Simulation summary

At the DFT-PBEsol level, Rh₂Sn (010) (#62) (4.2 Å thick film) shows a N(E) within ~0.2 eV of EF of 1.071 states/eV per atom.

According to DFT-PBE, the (11-20) surface of VNbCN (P3m1) (8.7 Å film) has a N(E) within ~0.2 eV of EF of 0.704 states/eV per atom.